Computed values

According to r2SCAN+D3(BJ), W2Se3Te (#187) (remark: doubtful) has an average electron effective mass of 0.46 m_e.